Within r²SCAN, neutral V_Ge in Y₅Ge₄ (Cmce) (site 8d at 0.2 0 0, Ge-rich) is found to have an unrelaxed formation energy E_f of 2.70 eV.
Within HSE06, a vacancy of S next to interstitial H in 2H-WS2 (P63/mmc) (remark: another spin is within 0.1 eV) is found to have a total magnetic moment in charge state -1 of 2 μB.
Within r2SCAN with HSE06 band edges, Mg_Zn in Zn₄MgS₅ (P3m1) (site 1b at 1/3 2/3 0.1, in the growth that favours it most) is found to have an E_f(q = 0, EF = E_VBM) of 0.01 eV.
Within r²SCAN, RuGaO₄ (P2₁/c) is found to have an energy above hull (E_hull) of 5 meV per atom, a cohesive energy per atom of 4.88 eV per atom and a density of 6.29 g/cm³.
Be_B in SrB₂O₄ (Pbcn) was studied in r2SCAN with HSE06 band edges, where its no. of unpaired e⁻ (charge +1) equals 0.00, its no. of unpaired e⁻ (charge 0) equals 1 and its no. of unpaired e⁻ (charge -1) equals 0.00.
Within r2SCAN+rVV10 with HSE06 band edges, As on P's site in BaP4Te2 (Pnma) (site 4c at 0.38 0.25 0.12, in the growth that favours it most) (remark: further charges may be stable) is found to have a midgap formation energy of 0.08 eV.
Within r2SCAN+rVV10, a chemically disordered alloy of Ge₀.₈₇₅Pb₀.₁₂₅Se (Pnma) is found to have a heat of formation of -0.26 eV per atom.
The (103) surface of LiGe (I41/amd) (ending in Li2Ge over Ge and LiGe) was studied in r²SCAN, where its direction-averaged surface stress (tensile positive) equals 0.3 N/m.
Within HSE06, a Hg₄MgS₅(10-10) slab (P3m1) (outermost layer Hg₅S₅, subsurface Mg₂Hg₃S₅, from the bulk band edges) is found to have an ionization energy of 6.19 eV.
Within r²SCAN, a Sr₃BaO₄(010) slab (Cmmm) (outermost layer Sr₂O₂, subsurface BaSrO₂, from the bulk band edges) is found to have an ionization energy of 3.89 eV.
Within r2SCAN+U, a VY₂O₅(001) slab (C2/c) (outermost layer YO, subsurface O) is found to have a vertical relaxation of surface oxygen (negative towards the centre of the slab) of -0.08 angstrom and a vertical relaxation of surface yttrium (negative towards the centre of the slab) of -0.30 angstrom.
Zr3IBr7 (P3m1) was studied in r2SCAN+rVV10, where its heat of formation equals -1.52 eV per atom.
Mn on Mg's site in MgHgTe2 (I-42d) was studied in r2SCAN+rVV10 with HSE06 band edges, where its no. of unpaired e⁻ (charge +1) equals 4 and its no. of unpaired e⁻ (charge 0) equals 5.
MnCoAl2 (P4/mmm) was studied in r²SCAN, where its site-resolved magnetic moment (Mn) equals 2.90 μB, its site-resolved magnetic moment (Co) equals -0.27 μB and its site-resolved magnetic moment (Al) equals -0.04 μB.
thortveitite-type In₂Si₂O₇ was studied in r²SCAN, where its energy above hull (E_hull) equals 0.0 meV per atom, its cohesive energy per atom equals 5.60 eV per atom and its density equals 5.01 g/cm³. Experiment gives In2Si2O7 (C2/m) a density of 5112 kg/m³, or 5.112 g/cm³.
The (0001) surface of YCo3 (R-3m) (ending in half a plane of Co over Y) was studied in r²SCAN, where its E_vac − EF equals 2.79 eV.
Within PBE0, the V_N-Ge_Al associate in AlN is found to have a metastable (0/-1) CTL above the VBM of 5.11 eV and a metastable (-1/-2) CTL above the VBM of 5.09 eV.
Within r²SCAN, Rh in dilute solid solution in V₅Se₄ (C2/m) (remark: it replaces Se) is found to have a solution energy E_sol at solute saturation of 2.74 eV, a misfit volume ΔV of -6.1 Å³ per solute atom and a solute magnetic moment of 0.4 μB.
Ru diffusing interstitially in ZnSe (net charge 0, unpaired electrons: 2) was studied in r²SCAN, where its migration energy (Em) for three-dimensional transport equals 0.83 eV.
Within r2SCAN with HSE06 band edges, In_Li in InLi₄AsO₆ (C2) (site 2a at 0 0.67 0) (remark: further charges may be stable) is found to have a no. of unpaired e⁻ (charge +2) of 0.00 and a no. of unpaired e⁻ (charge +1) of 1.
Within r²SCAN, a dilute Cu solute in TiW7 (P4/mmm) (remark: it replaces W; with a chemical potential of -0.03 eV for the replaced atom) is found to have an enthalpy of dissolution of the solute from its elemental form of 1.74 eV.
a MnZn₃Se₄(110) slab (I-42m) (outermost layer ZnMnSe₂, subsurface Zn₂Se₂ and, on the other side, outermost layer Zn₂Se₂, subsurface ZnMnSe₂) was studied in r²SCAN, where its mean surface energy γ equals 0.44 J/m^2 and its average tensile surface stress (τ11 + τ22)/2 equals 0.3 N/m.
ZrHf₂Se₆ (C2/m) was studied in HSE06, where its computed band gap energy Eg of the free-standing monolayer equals 1.25 eV.
BeHg₂Te₃ (Cmc2₁) was studied in r2SCAN+rVV10, where its average volume per atom equals 29.8 A^3/atom.